monoclinic BeCdSeTe$_{3}$Zn$_{2}$ (Pm), at 8 GPa
functional: r2SCAN
longest Be–X distance (X = first-shell neighbor): 2.395 Å
ΔV/V$_{0}$: -11.22 %

BeZn5SSe5 (Pm), at 0.5 GPa
functional: r2SCAN
longest Be–X distance (X = first-shell neighbor): 2.334 Å
ΔV/V$_{0}$: -0.708 %

triclinic As$_{2}$BeMgP$_{2}$Sn$_{2}$ (P1)
functional: HSE06
longest Be–X distance (X = first-shell neighbor): 2.307 Å

monoclinic Be$_{2}$Se$_{3}$Zn (Cc), +1.2% biaxial strain in the (001) plane
functional: r2SCAN
longest Be–X distance (X = first-shell neighbor): 2.291 Å
strain component in the direction normal to (001): -0.550 %

orthorhombic BeS$_{3}$Zn$_{2}$ (Imm2), at 9 GPa
functional: r2SCAN
longest Be–X distance (X = first-shell neighbor): 2.094 Å
ΔV/V$_{0}$: -8.532 %

orthorhombic BeCdSSe (Pmn2$_{1}$), +1.6% biaxial strain in the (001) plane
functional: r2SCAN
longest Be–X distance (X = first-shell neighbor): 2.342 Å
strain component in the direction normal to (001): -1.114 %

triclinic BeCdGeOS$_{3}$ (P1), -1% biaxial strain in the (010) plane
functional: r2SCAN
longest Be–X distance (X = first-shell neighbor): 1.570 Å
strain component in the direction normal to (010): 0.802 %

orthorhombic BeS$_{2}$Se$_{2}$Zn$_{3}$ (Cmm2), +1% biaxial strain in the (001) plane
functional: r2SCAN
longest Be–X distance (X = first-shell neighbor): 2.268 Å
strain component in the direction normal to (001): -1.098 %

BeZnTe2 (Pmn21), +1.2% uniaxial strain along [001]
functional: r2SCAN
longest Be–X distance (X = first-shell neighbor): 2.498 Å
average Poisson strain: -0.372 %